YCoSi2 in Cmcm, orthorhombic by DFT-PBEsol -> coherence length ξ of the defect-free superconductor 480 nm, twice the first moment of the Eliashberg function α²F(ω) 290 meV², Fermi-surface variation of the superconducting energy gap Δ 49 %, London penetration depth λ_L in the clean limit 52 nm, ω_ln 19.1 meV
ordered TiNI0.5Br0.5 in Pmm2, orthorhombic by r2SCAN+D4 -> calculated smallest direct bandgap minus fundamental bandgap of an isolated layer 0.00 eV, depth of the highest occupied state below the vacuum level in an isolated layer 5.73 eV, vacuum potential step across an isolated monolayer 0.61 eV, calculated ΔE_g (free-standing 1L − bulk) 0.07 eV, 2D magnetization M_2D of a freestanding layer 0 μB per nm²
PtZrSe4 in P-3m1, trigonal by r2SCAN+rVV10 (remark: without LO-TO splitting) -> highest-frequency Γ mode without LO–TO splitting 265 cm-1
Ga5Cr3O12 in I213, cubic by r2SCAN+U -> calculated density 5.79 g/cm³, energy above the convex hull of competing phases 54 meV/atom
Sr2HgMoO6 in C2/m, monoclinic by DFT-r2SCAN (remark: without LO-TO splitting) -> highest-frequency Γ mode without LO–TO splitting 771 cm-1
Sc2ZrO5 in P-1, triclinic by LDA, of the electrons alone, at long wavelengths -> linear birefringence 0.036
Cs2Ta3ReO12 in R3m, rhombohedral by DFT-r2SCAN -> magnetic moment per atom 0.0 μ_B/atom
Ho2Ni2BeB6 in Cmmm, orthorhombic by DFT-r2SCAN -> ΔH_f -0.6 eV per atom
1T-niobium(IV) telluride by r2SCAN+rVV10 -> calculated density 7.07 g/cm³, energy above the convex hull of competing phases 33 meV/atom, cohesive energy per atom 4.40 eV per atom, Fermi-level density of states 0.66 per eV per atom; vs experimental value: NbTe2 (hexagonal): density = 7.6 g/cm³ (298 K)
Cs2LiAlCl6 in Fm-3m, cubic by DFT-HSE06 -> calculated band gap E_g 5.3 eV
Al2TeS4 in P42/mnm, tetragonal by r2SCAN, of the electrons alone, at long wavelengths -> linear birefringence 0.422, refractive index n 2.541
KTiF5 in C2/m, monoclinic by DFT-r2SCAN -> mean atomic volume 15 Å³/atom